Calculated properties

Within r2SCAN+rVV10, wz-GaN with a cation-site Yb concentration of 33.3% (fully relaxed, single Ga₃₂Yb₁₆N₄₈ SQS, single domain) (remark: not checked against measurements) is found to have a C11 of 254 GPa, a C12 of 134 GPa, a C13 of 122 GPa, a C33 of 220 GPa and a C44 of 69 GPa.
the dissociative attachment of a free electron to SiOF (gas phase, products SiO⁻ and F) was studied in r2SCAN-D4//ωB97X-D3(BJ) (remark: not checked against measurements), where its thermodynamic threshold energy at 0 K equals 3.60 eV.
the breaking of the Ti-O bond by aqueous F⁻ in titanium silicate modeled as the cluster Ti(OH)₃-OSi(OH)₃ (with 3 extra explicit water molecules and 1 M etchant, route where the new group first attaches to the metal) was studied in ωB97M-V/SMD//B3LYP-D4 (remark: this method missed its lab check; the metal has fewer neighbors than in many solids, so may react far more easily than its film; the metal may hold too few waters; ωB97M-V's barriers on metals are below measured ones; forms with a further bridge, which can be much lower, were left out), where its Gibbs free energy barrier at 25 °C (largest rise from the reactants or any preceding minimum) equals 46.0 kJ mol⁻¹ and its log10 of the per-bond transition state theory rate in s⁻¹ at 25 °C in 1 M etchant equals 4.7.
the Σ33 (118)[1-10] symmetric tilt grain boundary in bcc W was studied in r2SCAN + Landauer transport (remark: this method missed its lab check; may not be converged), where its area-normalized resistance equals 1.00 fΩ m², its mean probability of electron backscattering at the interface equals 46.9 % and its Landauer conductance per unit area equals 0.4684 ×10¹⁵ S/m².
Within r2SCAN meta-GGA, LN (LiNbO₃) [R3c, no. 161] (LiNbO₃-type, uniaxial strain perpendicular to (101̄0), lateral lattice parameters fixed) is found to have an initial uniaxial-strain modulus of 208 GPa.
Within r2SCAN-D4//ωB97X-D3(BJ), dissociative electron ionisation of an isolated RuHCl₂ molecule giving neutral RuCl₂, H⁺ and 2 outgoing electrons (remark: not checked against measurements) is found to have a thermodynamic threshold energy at 0 K of 16.06 eV.
Within RPBE on rescaled rev-vdW-DF2 geometries, Br in place of one Si atom 3.0 Å below the Co/Si-terminated CoSi(100) surface (remark: the same calculation in rev-vdW-DF2 missed its lab check on pure metals; the clean slab may be magnetic) is found to have a Br_Si defect formation energy with chemical potentials fixed by gas-phase HBr minus ½ H₂ for Br and the elemental solid for Si of 5.36 eV.
Within PBEsol + transition-state theory with r2SCAN vibrations, palladium silicide (Pd₂Si) [P6̄2m, no. 189] (Pd-rich by 0.2 at.%) (remark: the same calculation in r2SCAN missed its lab check on diffusion in compounds; the crystal distorts easily, so it may depend on the cell; a lower path may exist) is found to have an Ea of Pd net-transport diffusivity (not tracer) at 300 °C, ⊥ c of 0.50 eV.
Within harmonic transition-state theory on rev-vdW-DF2, the decomposition of surface-bound Al(CH₃)₂F to surface-bound Al(CH₃)₂ and fluorine adatom on Mo(110) (remark: this method missed its lab check on barriers) is found to have a log₁₀(k_−1/s⁻¹), reverse step, per site with θ = 1 for each reacting adsorbate, T = 300 °C of 11.3 and a log10 γ at 300 °C, γ = reaction probability per gas-surface collision of 0.0.
Within ωB97M-V/SMD//B3LYP-D4, Si–O bond cleavage in SiF₃-OSiH₃ (SiO₂ cluster model) by HF with HCl in aqueous solution (with 3 extra water molecules treated explicitly, 1 mol L⁻¹ preassembled etchant, via an associative pathway) (remark: this method missed its lab check; the change with temperature is unreliable) is found to have a Gibbs free energy barrier at 80 °C (largest rise from the reactants or any preceding minimum) of 50.6 kJ mol⁻¹ and a log10 of the per-bond transition state theory rate in s⁻¹ at 80 °C with 1 M preformed etchant complex of 5.4.
gaseous PdMe (name: methylpalladium) was studied in binary-encounter-Bethe (BEB) theory on Hartree-Fock orbitals with an ωB97M-V threshold (remark: not checked against measurements; Hartree-Fock's electronic state may differ from DFT's), where its kiz (Maxwellian, Te = 2 eV) equals 4.1e-16 m³/s, its kiz (Maxwellian, Te = 3 eV) equals 2.7e-15 m³/s, its kiz (Maxwellian, Te = 5 eV) equals 1.5e-14 m³/s and its kiz (Maxwellian, Te = 10 eV) equals 7e-14 m³/s.
the gas-phase ligand exchange Ni(CH2CHCH2)Cp + AlH3 → NiH(CH2CHCH2) + AlH2Cp was studied in ωB97M-V//ωB97X-D3(BJ) (remark: not checked against measurements), where its ΔrH(298 K) equals 110.5 kJ mol⁻¹, its ΔrG(100 °C, 1 bar) equals 95.0 kJ mol⁻¹, its ΔrG(200 °C, 1 bar) equals 90.7 kJ mol⁻¹, its ΔrG(300 °C, 1 bar) equals 86.4 kJ mol⁻¹ and its ΔrG(400 °C, 1 bar) equals 82.1 kJ mol⁻¹.